DFT results

| formula | space group | system | theory | remark | result |
|---|---|---|---|---|---|
| gas-phase dissociative ionization e⁻ + W(vinyl)F5 → W(vinyl)F4⁺ + F + 2 e⁻ | - | - | r²SCAN-D4//ωB97X-D3(BJ) | not checked against measurements | thermochemical threshold energy at 0 K 12.49 eV |
| Co₃ZrB₂ | R-3m | r2SCAN lattice parameters and atomic positions | r²SCAN | - | product ρλ of resistivity and mean free path (constant mean free path, along a) 30.9 ×10⁻¹⁶ Ω m²; product ρλ of resistivity and mean free path (constant mean free path, along c) 9.19 ×10⁻¹⁶ Ω m²; product ρλ of resistivity and mean free path (constant mean free path, from the conductivity's mean over directions) 17.3 ×10⁻¹⁶ Ω m² |
| the reaction Ni(CH2CHCH2)2(g) + 2 SiH3CH3(g) → NiSi2(s) + 2 CH3CHCH2(g) + H2(g) + 2 CH4(g) | - | - | r²SCAN+rVV10//rev-vdW-DF2 | this method missed its lab check, putting depositions too far uphill | electronic reaction energy -3.68 eV; reaction free energy with each gas at 1 bar (200 °C) -4.60 eV; reaction free energy with each gas at 1 bar (300 °C) -4.83 eV; reaction free energy with each gas at 1 bar (400 °C) -5.06 eV |
| amorphous In-Ga oxide (In:Ga = 1:1) | - | O atom (bonded to 2 In and 2 Ga; 3.44 Å from the defect) at interstitial H (charge +1; as a hydroxyl; nearest metals In at 2.6 Å, Ga at 2.8 Å, In at 2.8 Å, Ga at 3.0 Å and Ga at 3.0 Å) | r²SCAN | such values missed their lab check; a learned potential made the glass | quadrupole coupling C_Q of ¹⁷O 4.15 MHz; field-gradient asymmetry η 0.15 |
| bare TiSi₂ (C54) (001) | - | MoO2Br2 adsorbed, in-plane cell area 1.57 nm² | r²SCAN+rVV10 | includes a rearrangement of the surface; the slab has a lower form | change in the cell's dipole moment on adsorption (positive if its positive end points outward) -0.50 e Å; change in work function on adsorption 0.55 eV; zero-point correction to the adsorption energy 0.03 eV; harmonic entropy of adsorption (250 °C, 1 bar) -218 J/(mol K) |
| ZrC | Fm-3m | cleavage fracture on (100) planes, zirconium and carbon in the top layer of each fracture surface, split between planes spaced 2.36 Å apart | r²SCAN | - | traction (at a rigid opening of 1.05 Å) 18.2 GPa; traction (at a rigid opening of 1.4 Å) 11.8 GPa; traction (at a rigid opening of 1.9 Å) 5.83 GPa; traction (at a rigid opening of 2.6 Å) 2.11 GPa; traction (at a rigid opening of 3.6 Å) 0.52 GPa |
| amorphous In-Ga-Zn oxide (In:Ga:Zn = 1:3:2) | - | O atom (bonded to 1 Ga and 2 Zn; 2.99 Å from the defect) at an O vacancy holding one H (charge +1; as H on metal; the missing O was bonded to 2 Ga and 1 Zn; nearest metals Ga at 1.9 Å, Zn at 1.9 Å, Ga at 2.4 Å, Ga at 3.7 Å and Zn at 3.9 Å) | r²SCAN | such values missed their lab check; a learned potential made the glass; the sign means little, as η is near 1 | quadrupole coupling C_Q of ¹⁷O 4.02 MHz; field-gradient asymmetry η 0.90 |
| Ir(CH2CHCH2)2(CH2CCH2) adsorbed on Si-terminated IrSi(011) (axes b < a < c) | - | - | rev-vdW-DF2 | - | net Bader charge on the adsorbate -2.34 e; work function change on adsorption (one adsorbate per 1.57 nm²) -0.67 eV; highest harmonic wavenumber of the adsorbate 3092 cm-1 |
| glassy Al₂O₃ | - | one Kr atom, saddle-point configuration at one amorphous cell's Al5O5 ring bottleneck, nearest atom 1.26 Å from the center in the gas-free matrix, minimum penetrant–matrix distance Kr–O 2.41 Å | r²SCAN+rVV10 | a learned potential made the glass; bonds of the glass change | harmonic wavenumber of the guest with the glass held still (highest mode) 260 cm-1; harmonic wavenumber of the guest with the glass held still (2nd highest mode) 190 cm-1 |
| low-density a-InGaZnO₄ (ρ = 5.24 g/cm³) | - | O atom (bonded to 1 In, 1 Ga and 1 Zn; 3.12 Å from the defect) at an O vacancy (charge 0; the missing O was bonded to 2 In, 1 Ga and 1 Zn; nearest metals Ga at 1.6 Å, Zn at 1.7 Å, In at 2.5 Å, In at 3.2 Å and Ga at 3.8 Å) | HSE06 on r²SCAN geometries | such values missed their lab check; a learned potential made the glass | quadrupole coupling C_Q of ¹⁷O 5.36 MHz |
| 2×1-reconstructed (100) face of silicon with one hydrogen atom chemisorbed on every dimer atom | - | band of the Hf-N stretch of N bonded to two C and Hf (mixed with the rock of CH3 bonded to C; skeletal bend at N bonded to two C and Hf; 3 modes per cell) at the reacting site after the step Si-H* + Hf(NEtMe)4 → Si-Hf(NEtMe)3* + HNEtMe, 1.2 nm² per periodic cell | PBEsol | the product may have lower forms | mean length of the stretching bonds 2.006 Å |
| one N atom replacing one O atom in a-Ga₂O₃ | - | at the oxygen site with four gallium nearest neighbours at 1.86, 1.94, 2.05 and 2.08 Å prior to defect formation | HSE06 (relaxed in HSE06) | a learned potential made the glass; not checked against measurements, and a related check on crystals missed; one site in one model | reaction energy of filling the O vacancy (negative if favourable) (from ½N2, charge 0 when empty and -1 when filled, Fermi level at the conduction band minimum) -0.61 eV; reaction energy of filling the O vacancy (negative if favourable) (from ½N2, charge +2 when empty and -1 when filled, Fermi level at the conduction band minimum) -1.87 eV |
| O2 adsorbed on Ru(0001) precovered with 0.6 cymene per nm² | - | 1.59 nm² cell, cymene: p-cymene | r²SCAN+rVV10//rev-vdW-DF2 | the same calculation in rev-vdW-DF2 missed its lab check on clean surfaces; an adsorbed state may be short-lived | adsorption energy (negative if bound) -2.14 eV |
| the aqueous cleavage of the Si-H bond of Si(OSiH3)(SiH3)(OH)-H (a cluster model of silicon with oxygen) by HF2⁻ | - | 3 further explicit waters, etchant at 1 mol/L, associative path | ωB97M-V/SMD//B3LYP-D4 | this method missed its lab check; the change with temperature is unreliable | Gibbs energy barrier at 80 °C (largest rise from the reactants or any minimum reached first) 53.4 kJ/mol; log10 of the Eyring rate per bond in s⁻¹ (80 °C, 1 mol/L of etchant) 5.0 |
| splitting of chemisorbed SiH₂Cl into adsorbed SiH₂ and a chlorine adatom on Si-terminated Mo₃Si(110) | - | - | harmonic transition-state theory on r²SCAN+rVV10//rev-vdW-DF2 | the same calculation in rev-vdW-DF2 missed its lab check on barriers | log10 of the forward rate constant in s⁻¹ (200 °C) 11.2; log10 of the forward rate constant in s⁻¹ (300 °C) 11.4; log10 of the forward rate constant in s⁻¹ (400 °C) 11.6; log10 of the backward rate constant in s⁻¹ (300 °C, per site at unit coverages) 10.5 |
| gaseous POCl | - | name: chlorooxophosphorus | B2GP-PLYP-D3(BJ)//ωB97X-D3(BJ) | not checked against measurements | vertical ionization energy 11.36 eV; adiabatic ionization energy 10.97 eV; vertical electron affinity 0.98 eV; adiabatic electron affinity 1.34 eV; anion vertical detachment energy 1.59 eV |
| bare Cu(111) | - | ordered monolayer of the phosphonic acid C18H39O3P (R-PO(OH)2 → RPO3* + H2, R = octadecyl), 3.64 molecules per nm², 1 per cell | rev-vdW-DF2 | this kind of calculation missed its lab check; such changes were mostly too negative | change in work function on coating -0.79 eV |
| GaN in the flat-layer P6_3/mmc-type hexagonal structure (planarity imposed), 4.17% of cation sites occupied by B | - | cell and ions relaxed to zero stress, single Ga₄₆B₂N₄₈ SQS cell | PBEsol | not checked against measurements | lattice constant a 3.258 Å; lattice constant c 4.857 Å |
| Ir | Fm-3m | Si diffusion by exchange with a vacancy, occupying the Ir lattice site, associated with a missing Ir atom | optB86b-vdW on r²SCAN geometries | not checked against measurements | migration barrier (in all three dimensions) 1.68 eV; top of the highest hop in which the guest moves (above the lowest guest-vacancy pair) 0.09 eV; solute-vacancy binding energy (positive if they attract) 0.17 eV |
| free pair of neutral chromium and copper atoms | - | lowest electronic state found, unrestricted calculation | scalar-relativistic r²SCAN | - | expectation value of S² (1.2 Å apart) 8.76; expectation value of S² (1.3 Å apart) 8.77; expectation value of S² (1.4 Å apart) 8.78; expectation value of S² (1.5 Å apart) 8.79; expectation value of S² (1.6 Å apart) 8.81; expectation value of S² (1.8 Å apart) 8.83 |
| amorphous HfO₂ surface with an OH density of 6.7 nm⁻² | - | reaction InMe3 → InMe2* + Me* (InMe3 = trimethylindium), 10 Pa gas pressure, 1.19 nm² cell | transition-state theory on ωB97M-V//r²SCAN+rVV10 | r2SCAN+rVV10 missed its lab check on sticking probabilities; one patch of a glass that a learned potential made; the product can fall back, so it assumes a further step that takes 1 s; the saddle may be that of another motion; with estimated vibrations | log10 of the net rate per site in s⁻¹, ignoring competing reactions (150 °C) -3.0; log10 of the net rate per site in s⁻¹, ignoring competing reactions (250 °C) -5.1; log10 of the net rate per site in s⁻¹, ignoring competing reactions (350 °C) -6.7; log10 of the net rate per site in s⁻¹, ignoring competing reactions (450 °C) -7.8 |
| Σ5 (310)[001] symmetric tilt grain boundary in bcc Fe | - | - | r²SCAN | not checked against measurements; r2SCAN probably overstates its magnetism | work of separation 3.50 J/m² |
| HfO₂:In (Pca2₁, 12.5% cation-site substitution, 3.12% of O sites vacant for charge balance) | - | cell and ions relaxed to zero stress, single Hf₂₈In₄O₆₂ SQS cell | r²SCAN+rVV10 | - | density 10.010 g/cm³; effective polar phonon frequency 301 cm-1 |
| gaseous ZnMe(hfac)⁻ | - | doublet, anion of: (hexafluoroacetylacetonato)(methyl)zinc | ωB97X-D3(BJ) | - | Hirshfeld charge on the Zn atom 0.51 e; Hirshfeld charge on the methyl ligand -0.31 e; Hirshfeld charge on the hexafluoroacetylacetonato ligand -1.2 e; Hirshfeld spin population on the Zn atom 0.01; Hirshfeld spin population on the methyl ligand 0.00; Hirshfeld spin population on the hexafluoroacetylacetonato ligand 0.99 |
| TaP | I4₁md | self-supporting film (orientation (112), thickness 1.74 nm), thickness: 16 atomic layers, surfaces: nonequivalent, top termination: Ta | r²SCAN | this method missed its lab check on elements' work functions; magnetic here, unlike the bulk, perhaps spuriously | work function (mean of the top and bottom faces) 4.14 eV |
| HMe-amd adsorbed on Rh(111) | - | HMe-amd: N,N'-dimethylacetamidine | detailed balance with unit sticking on optB88-vdW//rev-vdW-DF2 | the same calculation in rev-vdW-DF2 missed its lab check on binding energies | log10 of the desorption rate constant in s⁻¹ (200 °C) -1.0; log10 of the desorption rate constant in s⁻¹ (300 °C) 2.6; log10 of the desorption rate constant in s⁻¹ (400 °C) 5.2 |
| Ru₆ScP₄ | P-6m2 | r2SCAN lattice parameters and atomic positions | LAK + Boltzmann transport with a constant mean free path | the same calculation in r2SCAN missed its lab check; a component's sign depends on the scattering that is assumed; so anisotropic that a polycrystal's value can lie far from the mean | ordinary weak-field Hall coefficient at 295 K (negative if electron-like) (field along a) 0.895 ×10⁻¹⁰ m³/C; ordinary weak-field Hall coefficient at 295 K (negative if electron-like) (field along c) 0.692 ×10⁻¹⁰ m³/C; ordinary weak-field Hall coefficient at 295 K (negative if electron-like) (averaged over directions) 0.828 ×10⁻¹⁰ m³/C |
| clean molybdenum (110) surface | - | inhibitor layer of acetic acid (bound by AcOH → C2H3O* + O* + ½ H2), 1.54 nm² periodic slab, molecular surface concentration 0.7 nm⁻² | r²SCAN+rVV10 | the first product reacted further | fraction of the surface covered by the molecules' van der Waals spheres 0.15; diameter of the widest opening 9.5 Å; mean height of the molecules' top atoms above the surface 3.5 Å |
| near-interface oxygen vacancy in a-Al₂O₃/a-InGaZnO₄ | - | 2.4 Å into the amorphous InGaZnO4 from interface 1, total charge +1, reaction: H in the O vacancy → the vacancy + H on a nearby anion | HISS | one path at one site in one model; the reactants have a lower arrangement; the products have a lower arrangement; not checked against measurements | reaction energy (final less initial state) 0.15 eV |
| amorphous TiO₂ surface with an OH density of 4.1 nm⁻² | - | reaction O-H* + MoCl5 → O-MoCl4* + HCl at a full inhibitor layer of acetylacetone (enol) (bound by Hacac + OH* → C5H7O2* + H2O; 2.0 per nm²), less one molecule per cell,, in-plane cell area 1.46 nm² | HSE06-D3(BJ)//r²SCAN+rVV10 | not checked against measurements; one patch of a glass that a learned potential made | transition-state energy (relative to the separated reactants) -1.28 eV; activation barrier (from the adsorbed state) 0.10 eV; shift of the transition-state energy by the inhibitor (inhibited less uninhibited surface, each at its best site) -0.16 eV; reaction energy (from the separated reactants to the adsorbed products) -1.65 eV; reaction energy (from the separated reactants to the separated products) -1.17 eV |
| Ni_Nb substitutional defect in amorphous Ni₆₀Nb₄₀ | - | mean across local environments, one per site | PBEsol on r²SCAN geometries | not checked against measurements; a learned potential made the glass; only 2 sites gave a value | substitution energy (against bulk Ni and bulk Nb) 0.41 eV |
| 3-atom Mo nanocluster on adsorbate-free beta-Si₃N₄(0001) | - | most stable configuration found, no reaction with the surface | rev-vdW-DF2 | the same calculation in r2SCAN+rVV10 missed its lab check; an atom lies within the surface; the surface is metastable, as it has a lower form | energy to detach one atom as an isolated adatom -0.25 eV |